First-principles data

baddeleyite-type HfO2, N_i, charge state -1, 3-fold coordinated O site, C1 symmetry
functional: HSE06 at r²SCAN's lattice
remark: the structure may be metastable in r2SCAN
bond length N-O (at the defect): 1.480 Å

monoclinic InGaZnO4 [P2/m], (Al_Ga + N_O) complex, row-type Ga/Zn arrangement, net charge +2, symmetry strictly C1 but almost Cs
functional: PBEsol at r²SCAN's lattice
remark: the defect has a further local mode, which wasn't calculated
bond length N-O (at the defect): 1.396 Å
mean distance from Al to 3 O neighbours (for the defect's Al): 1.789 Å

bare α-Al2O3(0001), N atom (bonded to O of the surface) of reacted NF3 (split into NO (with O from the slab, with no bond to the surface) and 3 × F (on Al)), coverage 0.73 per nm²
functional: r²SCAN+rVV10
remark: other products may be lower
bond length N-O (to the surface): 1.09 Å
height above the adsorbate-free surface's top heavy atom: 2.0 Å